First-principles data

- gaseous CrF4, name: chromium tetrafluoride: binary-encounter-Bethe (BEB) theory on G0W0 levels//ωB97X-D3(BJ) (remark: not checked against measurements) total EI cross section (200 eV) 7.35 Å², total EI cross section (500 eV) 5.01 Å², total EI cross section (1000 eV) 3.23 Å²